- orthorhombic TiZrN [Cmmm]: WC (remark: doubtful: it includes the strain energy of another functional's geometry) enthalpy of mixing ΔH_mix from the Pnnm end members Zr2N and Ti2N 28.70 meV per atom